## SnC (#156), (11-20) facet, 5.4 Å thick
PBE results
surface energy σ: 0.76 J/m^2

## MoTa₂ (#69), (001) facet, 20.4 Å thick
PET-MAD-S 1.6 (machine-learned potential) results
surface energy σ: 2.61 J/m^2